{"formula": "Y2FeCrO6", "sg": "#14", "xc": "r²SCAN+rVV10", "elastic shear modulus [GPa]": 97, "E [GPa]": 252}
{"formula": "NdGaSi", "sg": "#109", "case": "(110) surface", "xc": "r²SCAN+rVV10", "electron work function [eV]": 3.85}
{"formula": "Mg2GaPN4", "sg": "Pc", "xc": "HSE06", "calculated minimum direct band gap [eV]": 5.23}
{"formula": "Na2HgO2", "sg": "#139", "xc": "DD-RSH-CAM with spin-orbit coupling", "calculated energy by which the lowest direct gap exceeds the band gap with the DD-RSH-CAM functional [eV]": 0.11}
{"formula": "UIrSi", "sg": "#62", "xc": "r²SCAN+rVV10", "elastic shear modulus [GPa]": 63, "E [GPa]": 168}
{"formula": "Cu16Mg8FeSn7Te32", "sg": "#121", "xc": "r²SCAN+rVV10", "largest local moment [Bohr magnetons]": 3.51, "net magnetization [T]": 0.03, "absolute DOS spin polarization at EF [%]": 65, "E(lowest non-FM order) − E(FM) [meV per magnetic atom]": 10}
{"formula": "PtCu", "sg": "#123", "xc": "r2SCAN", "D_calc [g/cm^3]": 15.93, "energy relative to competing phases [meV atom⁻¹]": 31, "cohesive energy per atom [eV/atom]": 4.94, "total DOS at the Fermi energy [per eV per atom]": 0.79, "experimental value": "PtCu (rhombohedral mineral, R-3m): density = 15.63 g/cm³ (calculated from X-ray cell)"}
{"formula": "Ni2Mn3O8", "sg": "R-3m", "xc": "r²SCAN+U", "D_calc [g/cm^3]": 4.88, "energy relative to competing phases [meV atom⁻¹]": 51}
{"formula": "In4Se3S2", "sg": "#12", "xc": "HSEsol", "E_form [eV/atom]": -0.57}
{"formula": "Sb2Te3", "sg": "#166", "case": "Cr(Sb)", "xc": "the study of a defect (r²SCAN+rVV10, against HSE06's band edges)", "mid-gap defect formation energy in the most favourable chemical-potential limit [eV]": 0.10, "ΔHf of the defect at EF = E_VBM + Eg/2 on its energetically preferred site, in its most favorable growth limit [eV]": 0.10}
{"formula": "Sc2Sn2O7", "sg": "#59", "xc": "r²SCAN+rVV10", "net spin moment [μB/atom]": 0.00}
{"formula": "FeAl3", "sg": "#136", "xc": "r²SCAN+rVV10", "elastic shear modulus [GPa]": 83, "E [GPa]": 203, "experimental value": "FeAl3 (C2/m): Young's modulus = 136 GPa"}
{"formula": "La2Ni4GeP3", "sg": "#99", "case": "(101) surface, non-spin-polarized", "xc": "r2SCAN", "surface energy σ [J/m2]": 1.16}
{"formula": "As4S5", "sg": "#11", "case": "Ca(i)", "xc": "r²SCAN+rVV10, against HSE06's band edges", "donor transition level below the conduction band minimum [eV]": 0.66, "min(ET − EV, EC − ET) for the deepest defect level [eV]": 1.14}
{"formula": "Al35SiAs18P18", "sg": "#6", "xc": "r²SCANh", "net spin moment [μB/atom]": 0.00}
{"formula": "ordered InSb0.125As0.875", "sg": "#216", "case": "H(i)", "xc": "the study of a defect in HSE06 (with r²SCAN+rVV10's lattice and size correction)", "H⁺ interstitial formation energy at the valence band edge with respect to gas-phase H2 (HSE06 hybrid functional) [eV]": 1.25}
{"formula": "ZnGa2SnN4", "sg": "#121", "xc": "r2SCAN", "net spin moment [μB/atom]": 0.00}
{"formula": "Cs8Mg4CrO4(SeO4)7·24H2O", "sg": "#1", "xc": "r2SCAN", "net spin moment [μB/atom]": 0.00}
{"formula": "TaFePt2", "sg": "#139", "xc": "r2SCAN", "energy cost of the most favourable interchange of two atoms of different species [eV]": 0.78}
{"formula": "Zn16Hf7NbO32", "sg": "#12", "xc": "r2SCAN", "remark": "the magnetic order is undecided", "largest local moment [Bohr magnetons]": 0.47, "net magnetization [T]": 0.02, "E(lowest non-FM order) − E(FM) [meV per magnetic atom]": 0.0}
{"formula": "Mn4Cu2Ga2N", "sg": "#123", "xc": "r2SCAN", "excess volume of the spin-polarised over the non-spin-polarised state [%]": 14.79, "magnetic deformation ΣM [%]": 3.28}
{"formula": "MgP2", "sg": "Pna21", "case": "Ga on P's site", "xc": "r²SCAN, against HSE06's band edges", "donor transition level below the conduction band minimum [eV]": 1.56, "acceptor ionisation energy (EA − EV) [eV]": 1.47, "min(ET − EV, EC − ET) for the deepest defect level [eV]": 0.58, "defect-related photoluminescence (PL) peak energy [eV]": 1.22, "classical capture barrier [eV]": 1.48}
{"formula": "LiLaO2", "sg": "#14", "case": "(10-1) surface", "xc": "r2SCAN", "surface energy σ [J/m2]": 0.96}
{"formula": "CuIn2AsS2", "sg": "I-4m2", "xc": "a search for surface states (r²SCAN+rVV10, from the crystal's gap and with no slab)", "remark": "with no slab calculated", "surface band gap (semilocal DFT) [eV]": 0.00}